[LAK on r²SCAN geometries] low-density non-crystalline InGaZnO₄ (mass density 5.53 g/cm³), Zn atom (bonded to 3 O; to 4 O without the defect; 2.58 Å from the defect) at an O vacancy holding two H (charge +2; as one H on metal and a hydroxyl; the missing O was bonded to 2 In and 1 Zn; nearest metals In at 2.1 Å, In at 2.1 Å, Zn at 2.6 Å, Zn at 3.6 Å and Zn at 3.6 Å) (remark: such values missed their lab check; a learned potential made the glass): ⁶⁷Zn quadrupolar coupling constant C_Q = 54.6 MHz
[r2SCAN meta-GGA] a-InZnO (In:Zn = 1:5), Zn atom (bonded to 4 O; 3.33 Å from the defect) at an O vacancy (charge 0; the missing O was bonded to 1 In and 3 Zn; nearest metals Zn at 1.7 Å, Zn at 1.8 Å, Zn at 2.1 Å, In at 2.2 Å and Zn at 2.9 Å) (remark: such values missed their lab check; a learned potential made the glass; it may ionize in a larger cell): ⁶⁷Zn quadrupolar coupling constant C_Q = 29.8 MHz, asymmetry parameter of the nuclear quadrupole interaction = 0.56
[HSE06 on r²SCAN geometries] a-InZnO (In:Zn = 1:3), Zn atom (bonded to 4 O; to 5 O without the defect; 2.42 Å from the defect) at an O vacancy holding one H (charge -1; as H on metal; the missing O was bonded to 1 In and 3 Zn; nearest metals Zn at 2.0 Å, Zn at 2.1 Å, Zn at 2.4 Å, In at 2.5 Å and Zn at 3.1 Å) (remark: such values missed their lab check; a learned potential made the glass; it may ionize in a larger cell; metals trap two of the electrons, and in HSE06 such forms are almost never as stable as charge +1; includes a lasting rearrangement of the glass; the sign means little, as η is near 1): ⁶⁷Zn quadrupolar coupling constant C_Q = 24.9 MHz
[LAK on r²SCAN geometries] amorphous In-Ga-Zn oxide (In:Ga:Zn = 3:1:2), Zn atom (bonded to 5 O; to 4 O without the defect; 2.20 Å from the defect) at interstitial H (charge -1; as a hydroxyl; nearest metals Zn at 2.2 Å, In at 2.5 Å, In at 2.7 Å, Ga at 3.3 Å and Ga at 3.3 Å) (remark: such values missed their lab check; a learned potential made the glass; the structure isn't a minimum in HSE06; it may ionize in a larger cell; metals trap two of the electrons, and in HSE06 such forms are almost never as stable as charge +1; includes a lasting rearrangement of the glass): ⁶⁷Zn quadrupolar coupling constant C_Q = 15.8 MHz
[r2SCAN meta-GGA] a-GaZnO (Ga:Zn = 1:1), Zn atom (bonded to 4 O; 3.30 Å from the defect) at interstitial H (charge -1; as H on metal; nearest metals Ga at 1.6 Å, Ga at 2.2 Å, Ga at 3.0 Å, Zn at 3.1 Å and Zn at 3.3 Å) (remark: such values missed their lab check; a learned potential made the glass; usually not the lowest form at this charge; the sign means little, as η is near 1): ⁶⁷Zn quadrupolar coupling constant C_Q = 19.2 MHz, asymmetry parameter of the nuclear quadrupole interaction = 0.99
[r2SCAN meta-GGA] amorphous phase of In-Ga-Zn-O with 1:1:2 cation stoichiometry, Zn atom (with a share of the trapped electrons; neighbours O at 1.95, 2.01 and 2.03 Å; nearest metal In at 2.53 Å; 1.66 Å from the defect) at an O vacancy (charge 0; the missing O was bonded to 2 In and 2 Zn; nearest metals Zn at 1.7 Å, In at 2.2 Å, In at 2.6 Å, Zn at 3.0 Å and Ga at 3.1 Å) (remark: such values missed their lab check; a learned potential made the glass; the sign means little, as η is near 1): ⁶⁷Zn quadrupolar coupling constant C_Q = 9.4 MHz, asymmetry parameter of the nuclear quadrupole interaction = 0.91
[HSE06 on r²SCAN geometries] amorphous phase of In-Ga-Zn-O with 1:1:4 cation stoichiometry, Zn atom (bonded to 4 O; 3.16 Å from the defect) at interstitial H (charge -1; as a hydroxyl; nearest metals Ga at 2.5 Å, Zn at 2.6 Å, Zn at 2.6 Å, In at 2.6 Å and Zn at 2.7 Å) (remark: such values missed their lab check; a learned potential made the glass; it may ionize in a larger cell; metals trap two of the electrons, and in HSE06 such forms are almost never as stable as charge +1): ⁶⁷Zn quadrupolar coupling constant C_Q = 12.6 MHz
[r2SCAN meta-GGA] amorphous phase of In-Ga-Zn-O with 1:3:2 cation stoichiometry, Zn atom (bonded to 4 O; 3.51 Å from the defect) at interstitial H (charge +1; as a hydroxyl; nearest metals Ga at 2.5 Å, Ga at 2.6 Å, In at 2.9 Å, In at 3.3 Å and Zn at 3.5 Å) (remark: such values missed their lab check; a learned potential made the glass): ⁶⁷Zn quadrupolar coupling constant C_Q = 34.3 MHz, asymmetry parameter of the nuclear quadrupole interaction = 0.24